Computed values

With r2SCAN meta-GGA, we obtain for aluminum arsenate [P2₁/c, #14] a ΔHf of -2.2 eV/atom. In the lab, AlAsO4 (P3121) shows a formation enthalpy of -1431.1 kJ/mol (298.15 K). Calculations on Cd₂ZnTe₃(010) [Cc, #9] with r2SCAN+rVV10 yield an ionisation energy of 5.5 eV. Calculations on NaAu₅ [P6/mmm, #191] with r2SCAN meta-GGA yield an atomic volume of 20 Å^3/atom. Calculations on Sb₈Te(01-13) [P-3m1, #164] with r2SCAN+D4 yield a surface energy per unit area of 0.4 J m-2. With HSE06 hybrid DFT, we obtain for Tm₂YSiO₅N [Cmc2₁, #36] (remark: 4f levels left out) a calculated electronic band gap of 5.7 eV. Calculations on the (001) surface of BaMgCu [P4/nmm] with r2SCAN meta-GGA yield a work function Φ of 2.1 eV. Calculations on Ga₂Ti₄N₃(01-15) [R-3m, #166] with r2SCAN meta-GGA yield a surface energy per unit area of 1.7 J m-2. With optB86b-vdW, we obtain for InSbSe [P3m1] a magnetization M of 0.0 Bohr magnetons per atom.